{"formula": "otherwise H-covered Si(001)-2×1, with its top two layers of Ge", "case": "reaction Cl* + H* → HCl(g) (recombinative desorption) at the two atoms of one dimer (Ge-Cl and Ge-H), cell cross-section 2.36 nm² parallel to the surface", "xc": "rev-vdW-DF2//r2SCAN+rVV10", "remark": "r2SCAN+rVV10 missed its lab check on barriers", "activation barrier [eV]": 1.53, "reverse barrier (from the adsorbed products) [eV]": 0.06, "overall barrier (largest rise from any state to a later one, desorption included) [eV]": 1.73}
{"formula": "2×1-reconstructed Si(001) with rebonded SB steps, otherwise H-terminated", "case": "reaction Si4H10(g) → Si2H5* + Si2H5* (dissociative adsorption) at two neighbouring rebonded atoms at a step's foot (bare Si and bare Si), cell cross-section 4.73 nm² parallel to the surface", "xc": "rev-vdW-DF2//r2SCAN+rVV10", "remark": "r2SCAN+rVV10 missed its lab check on barriers; a barrierless path may exist; a lower path may exist", "activation barrier (from the adsorbed state) [eV]": 0.32, "transition-state energy (relative to the separated reactants) [eV]": -0.61, "reverse barrier [eV]": 2.21, "overall barrier (largest rise from any state to a later one) [eV]": 0.32}
{"formula": "amorphous SiO2 (4.1 OH/nm²)", "case": "etch step (*O)SiF3 + H2O(g) → *OH + SiF3(OH)(g) (H2O breaking the last Si-O back bond; once the site has reacted with 2 HF), initial bond lengths at one Si site: Si–F 1.57, 1.57, 1.57 Å, Si–O 1.59 Å, cell area 1.45 nm²", "xc": "r2SCAN+rVV10", "remark": "this method missed its lab check on barriers; one patch of a glass that a learned potential made; one site of one small amorphous model; the surface is metastable, as it has a lower form", "activation barrier (from the adsorbed state) [eV]": 1.44, "transition-state energy (relative to the separated reactants) [eV]": 0.58, "reverse barrier (from the adsorbed products) [eV]": 0.96}
{"formula": "β-Si3N4(0001) substrate with reactive-site densities of 6.0 NH2/nm² and 6.0 NH/nm²", "case": "reaction N-H* + WF6 → N-WF5* + HF (first ligand exchange), cell cross-section 1.50 nm² parallel to the surface", "xc": "rev-vdW-DF2//r2SCAN+rVV10", "remark": "r2SCAN+rVV10 missed its lab check on barriers; other bonds change too", "activation barrier (from the adsorbed state) [eV]": 0.92, "transition-state energy (relative to the separated reactants) [eV]": 0.11, "reverse barrier (from the adsorbed products) [eV]": 0.62, "overall barrier (largest rise from any state to a later one, desorption included) [eV]": 0.92}